Simulation summary

We ran HSE06+SOC on Sr3In5 (Cmcm) and found that its undoped Seebeck coefficient (300 K) is 5 μV/K, its undoped Seebeck coefficient (600 K) is 12 μV/K and its undoped Seebeck coefficient (900 K) is 19 μV/K.
When D024 TiNi3 is calculated with r²SCAN+SOC (remark: The undoped crystal's own electrons and holes change the coefficient by 10 μV/K or more up to 10²¹ per cm³ at 300 K, up to 10²¹ at 600 K and up to 10²¹ at 900 K, and the second set's often at heavier doping and lower temperature too. Those values, of which some even have their sign reversed, hang on the overlap, and on giving electrons and holes the same relaxation time. HSE06 gives these bands no gap), the undoped Seebeck coefficient (a, 300 K) is 9 μV/K, the undoped Seebeck coefficient (a, 600 K) is 21 μV/K, the undoped Seebeck coefficient (a, 900 K) is 29 μV/K, the undoped Seebeck coefficient (c, 300 K) is -18 μV/K, the undoped Seebeck coefficient (c, 600 K) is -26 μV/K and the undoped Seebeck coefficient (c, 900 K) is -26 μV/K.
We ran HSE06+SOC on ZnP4 (P41212) and found that its undoped Seebeck coefficient (900 K) is 53 μV/K.
When BaSn2 (P-3m1) is calculated with HSE06+SOC, the undoped Seebeck coefficient (a, 300 K) is 65 μV/K, the undoped Seebeck coefficient (a, 600 K) is 25 μV/K, the undoped Seebeck coefficient (a, 900 K) is -8 μV/K, the undoped Seebeck coefficient (c, 300 K) is 77 μV/K, the undoped Seebeck coefficient (c, 600 K) is 55 μV/K and the undoped Seebeck coefficient (c, 900 K) is 40 μV/K.
When HgCdTe2 (Pmn2_1) is calculated with r²SCAN+SOC (remark: The undoped crystal's own electrons and holes change the coefficient by 10 μV/K or more up to 10¹⁸ per cm³ at 300 K, up to 10¹⁹ at 600 K and up to 10²⁰ at 900 K, and the second set's often at heavier doping and lower temperature too. Those values, of which some even have their sign reversed, hang on the gap, and on giving electrons and holes the same relaxation time. r2SCAN usually makes a gap too narrow. HSE06 gives these bands a gap of 0.45 eV), the undoped Seebeck coefficient (c, 300 K) is -194 μV/K, the undoped Seebeck coefficient (c, 600 K) is -127 μV/K and the undoped Seebeck coefficient (c, 900 K) is -106 μV/K.
We ran r²SCAN+SOC on AuP (Imma) (remark: The undoped crystal's own electrons and holes change the coefficient by 10 μV/K or more up to 10¹⁸ per cm³ at 600 K and up to 10¹⁹ at 900 K, and the second set's often at heavier doping and lower temperature too. Those values hang on the gap, and on giving electrons and holes the same relaxation time. r2SCAN usually makes a gap too narrow. HSE06 gives these bands a gap of 1.19 eV) and found that its undoped Seebeck coefficient (a, 600 K) is -85 μV/K, its undoped Seebeck coefficient (a, 900 K) is -59 μV/K, its undoped Seebeck coefficient (b, 600 K) is -561 μV/K, its undoped Seebeck coefficient (b, 900 K) is -387 μV/K, its undoped Seebeck coefficient (c, 600 K) is -326 μV/K and its undoped Seebeck coefficient (c, 900 K) is -236 μV/K.
When Y2CuInS4 (Cmcm) is calculated with r²SCAN+SOC (remark: The undoped crystal's own electrons and holes change the coefficient by 10 μV/K or more up to 10¹⁸ per cm³ at 900 K, and the second set's often at heavier doping and lower temperature too. Those values hang on the gap, and on giving electrons and holes the same relaxation time. r2SCAN usually makes a gap too narrow. HSE06 gives these bands a gap of 1.35 eV), the undoped Seebeck coefficient (a, 600 K) is -337 μV/K, the undoped Seebeck coefficient (a, 900 K) is -276 μV/K, the undoped Seebeck coefficient (b, 600 K) is 166 μV/K, the undoped Seebeck coefficient (b, 900 K) is 62 μV/K, the undoped Seebeck coefficient (c, 600 K) is 506 μV/K and the undoped Seebeck coefficient (c, 900 K) is 439 μV/K.
When TaRhGe (Pnma) is calculated with r²SCAN+SOC (remark: The undoped crystal's own electrons and holes change the coefficient by 10 μV/K or more up to 10²¹ per cm³ at 300 K, up to 10²¹ at 600 K and up to 10²¹ at 900 K, and the second set's often at heavier doping and lower temperature too. Those values hang on the overlap, and on giving electrons and holes the same relaxation time. HSE06 gives these bands no gap), the undoped Seebeck coefficient (a, 300 K) is 26 μV/K, the undoped Seebeck coefficient (a, 600 K) is 26 μV/K, the undoped Seebeck coefficient (a, 900 K) is 21 μV/K, the undoped Seebeck coefficient (b, 300 K) is 15 μV/K, the undoped Seebeck coefficient (b, 600 K) is 4 μV/K and the undoped Seebeck coefficient (b, 900 K) is -4 μV/K.